First-principles data

At the r2SCAN meta-GGA level, an SnS-type monolayer of SnTe (at +4% strain along the armchair axis with the other axis held, in a form with the polar displacement turned along the zigzag axis, on the polar form's lattice) (remark: not checked against measurements) shows an E − E_polar of 103.53 meV per 4-atom cell.